DFT results

## ionizing collision of an electron with a free SnHI molecule producing SnI + H⁺ + 2e
ωB97M-V//ωB97X-D3(BJ) results
remark: not checked against measurements
minimum energy thermochemically required for the reaction at 0 K: 15.92 eV

## the gas-phase dissociative electron attachment e⁻ + SnEt3 → SnEt2⁻ + C2H5
ωB97M-V//ωB97X-D3(BJ) results
remark: not checked against measurements
minimum energy thermochemically required for the reaction at 0 K: 0.73 eV

## ionizing collision of an electron with a free AlCl(NH2) molecule producing Al(NH2) + Cl⁺ + 2e
ωB97M-V//ωB97X-D3(BJ) results
remark: not checked against measurements
minimum energy thermochemically required for the reaction at 0 K: 16.15 eV

## the gas-phase dissociative electron attachment e⁻ + Zr(CH2Ph)Cl3 → ZrCl3⁻ + CH2Ph
B2GP-PLYP-D3(BJ)//ωB97X-D3(BJ) results
remark: not checked against measurements; a ground state's spin is unsure; spin-contaminated
minimum energy thermochemically required for the reaction at 0 K: 1.70 eV